First-principles data

a single copper adatom on titanium (0001) subjected to 3% in-plane biaxial compression was studied in PBEsol (remark: the clean slab's structure differs between functionals), where its shortest adatom–Ti bond length at the global-minimum site equals 2.46 angstrom, its perpendicular height over the clean surface's highest atom, in the most favorable site equals 1.42 angstrom and its adatom local spin magnetic moment, magnitude, by Hirshfeld analysis at the energetically most favourable site equals 0.00 Bohr magnetons.